DFT results

orthorhombic FeCoPdNi (space group Pmmm), +3% uniaxial strain parallel to [010] by DFT-PBE -> volume 12 Å^3/atom